Simulation summary

We ran HSE06 on the Mg_In defect in Bi4In2S9 [P-3c1] and found that its transition level above valence band (0/-1) is 0.00 eV and its transition level below conduction band (0/-1) is 1.26 eV.
When the N_Te defect in Sr2TeF2 [I4/mmm] is calculated with r2SCAN with HSE06 band edges, the transition level above valence band (+2/+1) is 0.03 eV, the transition level below conduction band (+2/+1) is 3.09 eV, the transition level above valence band (+1/-1) is 1.89 eV and the transition level below conduction band (+1/-1) is 1.23 eV.